{"formula": "MgPb2Se3", "sg": "P-3m1", "xc": "PBEsol", "remark": "doubtful: the gap is so narrow that the bands may be inverted", "electron effective mass m* [m₀]": 0.22}
{"formula": "gallium niobate", "sg": "C2/m", "case": "biaxial ε_∥ = -1.5%, (001) plane", "xc": "r²SCAN", "frequency of the lowest Γ-point optical mode (negative values denote imaginary frequencies) [1/cm]": 117.3, "average high-frequency dielectric constant": 4.187, "static refractive index n(0) averaged over directions": 2.046}
{"formula": "GaAlBP3", "sg": "Imm2", "xc": "PBEsol", "calculated minimum direct energy gap [eV]": 0.691}
{"formula": "BeCd2Se3", "sg": "P3m1", "xc": "MN12-SX", "calculated minimum direct energy gap [eV]": 1.844}
{"formula": "Pd10ZnHg", "sg": "C2/m", "xc": "r²SCAN", "frequency of the lowest Γ-point optical mode (negative values denote imaginary frequencies) [1/cm]": 79.35}
{"formula": "Hg2MnZnS2Se2", "sg": "P1", "case": "+3% biaxial strain in the (001) plane, other dimensions held", "xc": "LDA", "remark": "doubtful: the gap is so narrow that the bands may be crossed or inverted", "calculated band-gap energy [eV]": 0.12}
{"formula": "Na2LiRhCl6", "sg": "R3", "xc": "HSE06", "frequency of the lowest Γ-point optical mode (negative values denote imaginary frequencies) [1/cm]": 65.94}
{"formula": "C15 TiCo2", "sg": "Fd-3m", "xc": "HSE06", "remark": "without LO-TO splitting", "maximum zone-center phonon frequency (no LO-TO splitting) [1/cm]": 388}
{"formula": "Be2SnZn2S5", "sg": "Imm2", "xc": "PET-OMat-S+D3(BJ) (machine-learned potential)", "E_f [eV/atom]": -0.81}
{"formula": "BaMg2S3", "sg": "Immm", "xc": "HSE06", "calculated minimum direct energy gap [eV]": 3.346}
{"formula": "Sr4PbSe5", "sg": "I4/m", "xc": "PBEsol", "average high-frequency dielectric constant": 6.874, "static refractive index n(0) averaged over directions": 2.622, "n_e − n_o": 0.271}
{"formula": "HfIn", "sg": "P4/nmm", "xc": "r²SCAN", "average volume per atom [Å3/atom]": 22.6}
{"formula": "Ca2Al3SnGe4", "sg": "Cm", "xc": "HSE06", "remark": "doubtful: the cell and its end members may not have kept one structure", "E_mix (ref. CaAl2Ge2 and CaSn2Ge2, both P-3m1) [meV per atom]": 45.41}
{"formula": "SiGe5P6", "sg": "Cm", "xc": "r2SCAN+D3(BJ)", "average volume per atom [Å3/atom]": 21.5}
{"formula": "MgScRh", "sg": "P-62m", "xc": "vdW-DF3-opt1", "average volume per atom [Å3/atom]": 17.9}
{"formula": "IrPd5As", "sg": "P4/mmm", "xc": "SevenNet-0 (machine-learned potential)", "E_f [eV/atom]": -0.08}